{"compound": "ScBiAl2O6", "space_group": "R3", "method": "MACE-MPA-0 (machine-learned potential)", "Hill shear modulus [GPa]": 67.97, "E_VRH [GPa]": 178.4, "elastic constant C11 [GPa]": 277.4, "elastic constant C12 [GPa]": 128.2, "elastic constant C13 [GPa]": 96.23, "elastic constant C33 [GPa]": 242.2}
{"compound": "Ba2ZrTiO6", "space_group": "P4/mmm", "system": "-0.5% uniaxial strain along [001]", "method": "PBEsol", "remark": "doubtful", "CBM effective mass [m_0]": 0.66}
{"compound": "TiRuO3", "space_group": "R3c", "system": "at 2.5 GPa", "method": "r²SCAN", "directionally averaged hole effective mass (harmonic mean) [m_0]": 1.037}
{"compound": "ordered Sc0.5Ga0.5N", "space_group": "P4/mmm", "method": "mBJ", "calculated band-gap energy [eV]": 1.2}